DFT results

At the r2SCAN+rVV10 level, the reaction Si-O + HF → Si-F + H-O of one molecule with one Si-O bond in p-OSG (SiCOH) with 2 CH3 per 3 Si (cell composition Si$_{27}$C$_{18}$O$_{45}$H$_{54}$) (for one representative 1.62 Å Si–O bond, attacked Si coordinated by 3 O and 1 C, leaving O by 2 Si, Si–O–Si angle 141°) (remark: barely checked against measurements; the glass is a bond-switching model; probably about 0.2 eV too low, to judge by coupled cluster on molecules) shows a transition-state energy (relative to the free gas and the empty glass) of 0.89 eV and an activation barrier (from the molecule's lowest state beside the bond) of 1.31 eV.